Computed values

a free-standing (100) film of 6 cation layers cut from polar orthorhombic (Pca21) ZrO2 (polar axis c, 1×2 cell, bare, doped with 1 Be for Zr and 1 O vacancy per 51 Å² cell, dopants in the middle layers) was studied in r2SCAN on r2SCAN+rVV10 geometries (remark: not checked against measurements; the doped film is only metastable; includes a rearrangement of a face), where its E_sol per Be (wurtzite BeO → monoclinic ZrO2) equals 2.202 eV per Be and its absolute change on doping in the vacuum-level difference between the two faces equals 0.22 eV.
a slab model of the orthorhombic Pca21 Hf0.5Zr0.5O2 (100) surface (free-standing, 6 cation layers) (P along c, Hf/Zr alternating planes, 1×2, bare, 1×Be_Hf and 1×V_O per 51 Å² cell, dopants in cation layer 2 from the undoped film's lower-vacuum-level face) was studied in PBEsol on r2SCAN+rVV10 geometries (remark: not checked against measurements; the doped film is only metastable), where its E_sol per Be (wurtzite BeO → monoclinic HfO2) equals 1.166 eV per Be and its change with doping in E_vac(high) − E_vac(low), with high and low denoting the faces as ranked before doping equals -0.22 eV.